Formula; Space group; Case; Theory; Remark; Result
gas-phase reaction WBr4 → WBr3 + Br; -; -; a collision-limit estimate on ωB97M(2)//PBE0-D3(BJ); not checked against measurements; "log10 of the upper-bound first-order rate constant (s⁻¹) in the high-pressure limit at 200 °C -17.8; log10 of the upper-bound first-order rate constant (s⁻¹) in the high-pressure limit at 300 °C -11.7; log10 of the upper-bound first-order rate constant (s⁻¹) in the high-pressure limit at 400 °C -7.4"
alpha-quartz SiO2; P3221, trigonal; Va_Si center, spin state with total moment 0 μB for defect charge 0 and 1 μB for defect charge -1, metastable form of the defect at charge -1; DD-r2SCAN; "a lower electronic state was found; one charge is never the lowest (negative U); one vibration describes it poorly; from an extrapolated curve; such barriers missed their lab check, and real ones can be far lower"; "classical electron-capture energy barrier from the crossing of the configuration-coordinate curves, initial charge 0 0.01 eV; Marcus activation energy for electron capture by the defect in charge state 0 0.00 eV; hole capture barrier from Marcus theory (initial charge state -1) 0.07 eV"
amorphous In-Ga-Zn oxide (In:Ga:Zn = 3:1:1); -; "O atom (neighbours In at 2.06 Å (which has 5 O), In at 2.11 Å (4 O), In at 2.13 Å (5 O); 3.67 Å from the defect) at an O vacancy (charge +1; the missing O was bonded to 3 In; nearest metals In at 1.9 Å, In at 2.1 Å, In at 2.7 Å, Zn at 3.2 Å and In at 3.6 Å)"; r2SCAN; "not checked against measurements; a learned potential made the glass; this form is never the stable one in HSE06"; "¹⁷O isotropic hyperfine coupling constant -21.2 MHz; ¹⁷O HFC tensor principal value of least magnitude -12.3 MHz; ¹⁷O hyperfine principal value (intermediate in magnitude) -12.4 MHz; oxygen-17 principal hyperfine parameter A of largest magnitude -38.8 MHz"
decomposition of adsorbed MoO(NH2)Cl4 to adsorbed MoOCl4 and NH2 over the Mo/N-terminated (001) surface of β-Mo2N; -; -; optB88-vdW//rev-vdW-DF2; "the same calculation in rev-vdW-DF2 missed its lab check; the barrier may be too low, as DFT didn't follow the whole path"; activation barrier relative to the adsorbed reactant 0.40 eV